Computed values

Within r2SCAN meta-GGA, O1-CoO2 (remark: the magnetic order is undecided) is found to have a magnetic moment per atom of 0.00 Bohr magnetons per atom.
RaSrO2 (P4/nmm, no. 129) was studied in r2SCAN meta-GGA, where its magnetic moment per atom equals 0.00 Bohr magnetons per atom.
Dy6Ni16Ga7 (Fm-3m, no. 225) was studied in r2SCAN meta-GGA (remark: 4f moments left out), where its magnetic moment per atom equals 0.07 Bohr magnetons per atom.
VCo (P4/mmm, no. 123) was studied in DFT (PBE), where its magnetic moment per atom equals 0.00 Bohr magnetons per atom.
PtBi2 (P31m) was studied in r2SCAN+rVV10, where its magnetic moment per atom equals 0.00 Bohr magnetons per atom.
Within r2SCAN meta-GGA, KTa(BO3)2 (R-3, no. 148) is found to have a magnetic moment per atom of 0.00 Bohr magnetons per atom.
Within r2SCAN meta-GGA, LaAl4 (Imma, no. 74) is found to have a magnetic moment per atom of 0.00 Bohr magnetons per atom.
Within r2SCAN meta-GGA, Li2Hf(CN2)3 (R-3c, no. 167) is found to have a magnetic moment per atom of 0.00 Bohr magnetons per atom.